DFT results

According to GGA-PBE, WAlB (Cmcm) has an atomic volume of 12 Å3/atom.
According to PET-OMAD-S (machine-learned potential), InGa2AlAs2P2 (Pm) (1 + 1 superlattice) has an atomic volume of 23 Å3/atom.
At the MACE-MPA-0 (machine-learned potential) level, Bi1 O6 Sc2 Y1 (P-6m2) (2/2 superlattice) shows an atomic volume of 14 Å3/atom.
According to GGA-PBEsol, TaWN (R-3m) (2 + 2 superlattice) has an atomic volume of 13 Å3/atom.
At the LDA level, Bi1 Cl2 O2 Y1 (P2_1/m) (2/2 superlattice) shows an atomic volume of 17 Å3/atom.
According to PET-OMAD-S (machine-learned potential), ordered Hf0.5Zr0.5 (P-3m1) (2/2 superlattice) has an atomic volume of 22 Å3/atom.
According to GGA-PBEsol, HfScV2Al4Sb4 (C222) (1 + 1 superlattice) has an atomic volume of 18 Å3/atom.
At the GGA-PBE level, Heusler Co2MnTi (Fm-3m) shows an atomic volume of 12 Å3/atom.